When an O atom (bonded to 2 Ga and 1 Zn; 3.50 Å from the defect) at an O vacancy holding one H (charge -1; as H on metal; the missing O was bonded to 1 In and 2 Zn; nearest metals Zn at 1.9 Å, In at 2.4 Å, Zn at 2.8 Å, Ga at 3.2 Å and Ga at 3.4 Å) in underdense amorphous InGaZnO4 of density 5.24 g/cm³ is calculated with r²SCAN (remark: not checked against measurements; a learned potential made the glass; metals trap two of the electrons, and in HSE06 such forms are almost never as stable as charge +1; without the cell's charged background, about 0.2 eV higher per unit of positive charge; with the core hole its sign may differ), the initial-state chemical shift of the O 1s binding energy from its mean in the defect-free film is 0.55 eV and the initial-state contribution to the O 1s binding energy shift, referenced to the same atom with no defect present is 0.59 eV.